First-principles data

## SiGeC₂ (P4̄m2, #115)
WC results
remark: doubtful: it includes the strain energy of another functional's geometry
formation energy referenced to the F4̄3m phases of SiC and GeC: 8.766 meV per atom

## TaNb₂VO₈ (C222, #21)
DFT (PBEsol) results
mass per unit volume: 6.278 g/cm³
average nearest-neighbor distance ⟨d_NN⟩: 1.978 Å
a: 5.646 Å
b: 9.036 Å
lattice parameter c: 5.658 Å
average bond length from Nb to its 6 closest atoms: 2.020 Å

## B33 ZrNi(010) (Cmcm, #63), d_slab = 9.9 Å
DFT (r2SCAN) results
average nearest-neighbor distance ⟨d_NN⟩: 2.623 Å
vertical distance between the film's topmost and bottommost nuclei: 7.649 Å
minimum distance between any two atoms: 2.590 Å

## WMoSeTe₃ (Imm2, #44)
rev-vdW-DF2 results
conduction-band effective mass: 0.62 m0

## HfSnO4 (Cmmm), neutral Hf-on-Sn antisite, 24-atom cell
HSE06@PBE results
calculated widest band gap in the vicinity of the Fermi level: 4.132 eV
calculated HOMO-LUMO gap: 4.132 eV

## muriate of potash(001), d_slab = 15.6 Å
DFT (PBEsol) results
average nearest-neighbor distance ⟨d_NN⟩: 3.103 Å
vertical distance between the film's topmost and bottommost nuclei: 12.50 Å
minimum distance between any two atoms: 3.089 Å

## Al₄PAs₃ (Amm2, #38), Asᵢ⁰, 64-site supercell, all Δμ = 0 relative to the elemental phases
DFT (PBEsol) results
ΔE_f: 3.10 eV

## PrYH₆ (P4/mmm, #123)
DFT (r2SCAN) results
largest single-site spin moment (m_max): 1.952 μ_B